Q: What does r2SCAN meta-GGA give for a (11-20)-oriented surface of Be2Cd2HgTe5 in R3m (8.6 Å film) (remark: doubtful: it includes the strain energy of another functional's geometry)?
A: The surface energy is 0.11 J/m2.

Task: estimate the WC result for the (100) surface of In4GaSb5 in Imm2 (6.8 Å film) (remark: doubtful: it includes the strain energy of another functional's geometry).
Answer: surface energy 0.49 J/m2

Task: estimate the DFT-LDA result for the (110) surface of TiW6 in C2/m (8.6 Å film) (remark: doubtful: it includes the strain energy of another functional's geometry).
Answer: surface energy 4.09 J/m2

Task: estimate the BLYP result for a (100)-oriented surface of WMo4 in C2/m (6.5 Å film) (remark: doubtful: it includes the strain energy of another functional's geometry).
Answer: surface energy 2.42 J/m2